DFT results

- CoFe2Cr (No. 119): DFT (PBEsol) (remark: doubtful) net magnetization 0.32 μB/atom
- SnNbTiHf (No. 99): HISS density of states within about 0.2 eV of the Fermi energy 0.421 states/eV per atom, mean Fermi velocity ⟨vF⟩ 5.398 10⁵ m/s
- In8Cu2AuPd (No. 139): PET-OMat-S (machine-learned potential) bulk elastic modulus 58 GPa
- Ni2TaIn (No. 123): AM05 density of states within about 0.2 eV of the Fermi energy 0.651 states/eV per atom, mean Fermi velocity ⟨vF⟩ 3.406 10⁵ m/s
- TaNb3Mo3Al (R3), -0.75% biaxial strain in the (11-20) plane: r2SCAN meta-GGA density of states within about 0.2 eV of the Fermi energy 0.576 states/eV per atom, elastic strain energy 2.237 meV per atom, average in-plane stress (tensile positive) -2.604 GPa
- SnNiCu2 (No. 123), -1.5% uniaxial strain parallel to [110]: HSE06 hybrid DFT lowest ω_opt(Γ) (< 0 if imaginary) 117.8 cm⁻¹
- SrRaSTe (No. 160): r2SCAN+rVV10 electron effective mass 0.41 mₑ
- Ba4SiGe3 (No. 8): SevenNet-l3i5 (machine-learned potential) modulus of rigidity (Hill average) 13.91 GPa, Young's modulus E in the Hill approximation 34.61 GPa, Poisson's ratio (Hill) 0.244, longitudinal wave speed cL in a polycrystal 2.905 km/s, transverse acoustic velocity vT in polycrystalline form 1.690 km/s, ΘD (elastic) 172.5 K